DFT results

According to PET-OMat-S (machine-learned potential), CoNb₃Ta₅ (space group Imm2) has a bulk modulus of 186 GPa.
According to Stillinger-Weber (force field), HgCd3S4 (space group Amm2) has a bulk modulus of 63 GPa.
At the MACE-MPA-0 (machine-learned potential) level, Al₈PtIrFe₆ (space group I4/mmm) shows a bulk modulus of 172 GPa.
According to GGA-PBEsol, Cu₈Co (space group I4/mmm) has a bulk modulus of 172 GPa.
According to GGA-PBEsol, InAgMg₂Ba (space group I4mm) has a bulk modulus of 39 GPa.
At the PET-OMat-S (machine-learned potential) level, CuTiHf (space group I4mm) shows a bulk modulus of 115 GPa.
According to SevenNet-0 (machine-learned potential), AlScBi₂O₆ (space group R3) has a bulk modulus of 102 GPa.
At the MACE-MPA-0 (machine-learned potential) level, SnTeO₅ (space group C2/c) shows a bulk modulus of 42 GPa.
According to GGA-PBEsol, Sn₆CuAu₂Ni₃ (space group P-3m1) has a bulk modulus of 112 GPa.
According to MACE-MPA-0 (machine-learned potential), ordered Cs₁.₅K₀.₅AgSb (space group Pm) has a bulk modulus of 15 GPa.
At the EAM (force field) level, Ag9Cu (space group C2/m) shows a bulk modulus of 109 GPa.
According to PET-OMat-S (machine-learned potential), Ru₃V₂Nb₃ (space group Amm2) has a bulk modulus of 220 GPa.